SrPt2Sn2 (P21/m); r2SCAN; unscreened Drude plasma energy 4.24 eV; minimum unscreened plasma energy over polarizations 3.00 eV; energy of the lowest plasmon mode 12.12 eV; plasmonic quality factor −ε1/ε2 at 633 nm 0.72; solar-weighted absorptance of an optically thick sample 36 %; visible transmittance T_vis at a film thickness of 10 nm 33 %
LaPd3B (P4mm); r2SCAN; unscreened Drude plasma energy 3.45 eV; minimum unscreened plasma energy over polarizations 3.11 eV; energy of the lowest plasmon mode 10.05 eV; plasmonic quality factor −ε1/ε2 at 633 nm 0.03; solar-weighted absorptance of an optically thick sample 44 %; visible transmittance T_vis at a film thickness of 10 nm 27 %
V2FeCo9 (P4/mmm); r2SCAN; unscreened Drude plasma energy 3.85 eV; minimum unscreened plasma energy over polarizations 3.31 eV; energy of the lowest plasmon mode 12.18 eV; plasmonic quality factor −ε1/ε2 at 633 nm 0.29; solar-weighted absorptance of an optically thick sample 33 %; visible transmittance T_vis at a film thickness of 10 nm 14 %
PtAu2Sn4 (C2/m); r2SCAN; unscreened Drude plasma energy 5.90 eV; minimum unscreened plasma energy over polarizations 4.40 eV; energy of the lowest plasmon mode 13.95 eV; plasmonic quality factor −ε1/ε2 at 633 nm 0.42; solar-weighted absorptance of an optically thick sample 30 %; visible transmittance T_vis at a film thickness of 10 nm 17 %
Sr7Pd2Ag2 (Imm2); r2SCAN; unscreened Drude plasma energy 2.67 eV; minimum unscreened plasma energy over polarizations 2.58 eV; energy of the lowest plasmon mode 6.42 eV; plasmonic quality factor −ε1/ε2 at 633 nm 0.96; solar-weighted absorptance of an optically thick sample 39 %; visible transmittance T_vis at a film thickness of 10 nm 52 %
Cs2YHg3F12 (R-3m); r2SCAN; unscreened Drude plasma energy 1.32 eV; minimum unscreened plasma energy over polarizations 0.04 eV; energy of the lowest plasmon mode 1.25 eV; interband absorption onset energy 0.45 eV; extent of the optically clear region above the plasmon energy 4.05 eV; solar-weighted absorptance of an optically thick sample 86 %
Mg8AgAu2 (C2/m); r2SCAN; unscreened Drude plasma energy 5.77 eV; minimum unscreened plasma energy over polarizations 4.89 eV; energy of the lowest plasmon mode 10.21 eV; plasmonic quality factor −ε1/ε2 at 633 nm 1.8; solar-weighted absorptance of an optically thick sample 17 %; visible transmittance T_vis at a film thickness of 10 nm 26 %
NiZn2 (Pnma); r2SCAN; unscreened Drude plasma energy 5.76 eV; minimum unscreened plasma energy over polarizations 4.47 eV; energy of the lowest plasmon mode 13.63 eV; plasmonic quality factor −ε1/ε2 at 633 nm 0.52; solar-weighted absorptance of an optically thick sample 35 %; visible transmittance T_vis at a film thickness of 10 nm 32 %
LaScMg6 (P4/mmm); r2SCAN; unscreened Drude plasma energy 3.35 eV; minimum unscreened plasma energy over polarizations 3.25 eV; energy of the lowest plasmon mode 11.08 eV; plasmonic quality factor −ε1/ε2 at 633 nm 0.39; solar-weighted absorptance of an optically thick sample 37 %; visible transmittance T_vis at a film thickness of 10 nm 32 %
BaSc2Sn2O (P4/mmm); r2SCAN; unscreened Drude plasma energy 2.75 eV; minimum unscreened plasma energy over polarizations 2.10 eV; energy of the lowest plasmon mode 10.01 eV; solar-weighted absorptance of an optically thick sample 58 %; visible transmittance T_vis at a film thickness of 10 nm 34 %; hyperbolic bandwidth 0.00 eV
Ni12GaAs3 (P4/mmm); r2SCAN; unscreened Drude plasma energy 2.69 eV; minimum unscreened plasma energy over polarizations 2.10 eV; energy of the lowest plasmon mode 18.52 eV; plasmonic quality factor −ε1/ε2 at 633 nm 0.61; solar-weighted absorptance of an optically thick sample 36 %; visible transmittance T_vis at a film thickness of 10 nm 21 %
SrC8 (P6/mmm); r2SCAN; unscreened Drude plasma energy 5.13 eV; minimum unscreened plasma energy over polarizations 1.65 eV; energy of the lowest plasmon mode 3.38 eV; extent of the optically clear region above the plasmon energy 0.37 eV; plasmonic quality factor −ε1/ε2 at 633 nm 2.9; solar-weighted absorptance of an optically thick sample 35 %
LaIr (Pnma); r2SCAN; unscreened Drude plasma energy 2.37 eV; minimum unscreened plasma energy over polarizations 1.87 eV; energy of the lowest plasmon mode 10.91 eV; solar-weighted absorptance of an optically thick sample 40 %; visible transmittance T_vis at a film thickness of 10 nm 14 %; hyperbolic bandwidth 0.00 eV
CoRuAl2 (P4/mmm); r2SCAN; unscreened Drude plasma energy 4.57 eV; energy of the lowest plasmon mode 20.98 eV; solar-weighted absorptance of an optically thick sample 44 %; visible transmittance T_vis at a film thickness of 10 nm 28 %; interband ε2 averaged over 800–2500 nm 29
Mn2FeGe (F-43m); r2SCAN; unscreened Drude plasma energy 2.49 eV; solar-weighted absorptance of an optically thick sample 46 %; visible transmittance T_vis at a film thickness of 10 nm 21 %; interband ε2 averaged over 800–2500 nm 35
Y3IrPd2In3 (P-62m); r2SCAN; unscreened Drude plasma energy 3.81 eV; minimum unscreened plasma energy over polarizations 3.51 eV; energy of the lowest plasmon mode 12.79 eV; solar-weighted absorptance of an optically thick sample 43 %; visible transmittance T_vis at a film thickness of 10 nm 32 %; hyperbolic bandwidth 0.00 eV
Sr2Pd4GaSn3 (P-4m2); r2SCAN; unscreened Drude plasma energy 4.90 eV; minimum unscreened plasma energy over polarizations 3.86 eV; energy of the lowest plasmon mode 12.07 eV; plasmonic quality factor −ε1/ε2 at 633 nm 1.4; solar-weighted absorptance of an optically thick sample 30 %; visible transmittance T_vis at a film thickness of 10 nm 46 %
Ca3Sc2TaN6 (C2/m); r2SCAN; unscreened Drude plasma energy 2.60 eV; minimum unscreened plasma energy over polarizations 2.31 eV; energy of the lowest plasmon mode 1.28 eV; extent of the optically clear region above the plasmon energy 0.00 eV; solar-weighted absorptance of an optically thick sample 70 %; visible transmittance T_vis at a film thickness of 10 nm 60 %
Pt2Bi3 (R-3c); r²SCAN+rVV10; unscreened Drude plasma energy 4.02 eV; minimum unscreened plasma energy over polarizations 3.92 eV; energy of the lowest plasmon mode 11.12 eV; plasmonic quality factor −ε1/ε2 at 633 nm 0.46; solar-weighted absorptance of an optically thick sample 33 %; visible transmittance T_vis at a film thickness of 10 nm 20 %
NiAuAl2 (P4/mmm); r2SCAN; unscreened Drude plasma energy 7.09 eV; minimum unscreened plasma energy over polarizations 6.90 eV; energy of the lowest plasmon mode 17.30 eV; plasmonic quality factor −ε1/ε2 at 633 nm 0.39; solar-weighted absorptance of an optically thick sample 33 %; visible transmittance T_vis at a film thickness of 10 nm 20 %
Mg2Pd2Au (C2/m); r2SCAN; unscreened Drude plasma energy 6.71 eV; minimum unscreened plasma energy over polarizations 6.16 eV; plasmonic quality factor −ε1/ε2 at 633 nm 0.97; solar-weighted absorptance of an optically thick sample 29 %; visible transmittance T_vis at a film thickness of 10 nm 41 %; hyperbolic bandwidth 0.00 eV
Ba2PdSn (R3m); r²SCAN+rVV10; unscreened Drude plasma energy 2.50 eV; minimum unscreened plasma energy over polarizations 1.58 eV; energy of the lowest plasmon mode 8.63 eV; plasmonic quality factor −ε1/ε2 at 633 nm 0.47; solar-weighted absorptance of an optically thick sample 51 %; visible transmittance T_vis at a film thickness of 10 nm 56 %
Y3Ir2PtIn2Sn (Amm2); r2SCAN; unscreened Drude plasma energy 3.57 eV; minimum unscreened plasma energy over polarizations 2.74 eV; energy of the lowest plasmon mode 14.27 eV; solar-weighted absorptance of an optically thick sample 45 %; visible transmittance T_vis at a film thickness of 10 nm 28 %; hyperbolic bandwidth 0.00 eV
Rh2Zn2B (P4/mbm); r2SCAN; unscreened Drude plasma energy 4.93 eV; minimum unscreened plasma energy over polarizations 2.91 eV; energy of the lowest plasmon mode 3.27 eV; extent of the optically clear region above the plasmon energy 0.00 eV; solar-weighted absorptance of an optically thick sample 46 %; visible transmittance T_vis at a film thickness of 10 nm 27 %